Calculated properties

Compound, Symmetry, Case, Functional, Remark, Result
trigonal MgZn₇S₆Se₂, "P3m1, No. 156", +3% biaxial strain in the (0001) plane, r²SCAN, -, average electron effective mass 0.18 m_0
orthorhombic ordered Sn₀.₁₂₅Si₀.₃₇₅Ge₀.₅, "Amm2, No. 38", -2% biaxial strain in the (001) plane, GFN1-xTB (tight binding), without LO-TO splitting, highest phonon wavenumber at q = 0 (without LO–TO splitting) 350 cm⁻¹
InAuS3, Cc, +1.5% biaxial strain in the (001) plane, HSE06@PBE, -, "computed direct gap E_g,dir 2.436 eV"
rhombohedral In₄P₂AsSb, "R3m, No. 160", -, r2SCAN0, -, "computed direct gap E_g,dir 0.450 eV"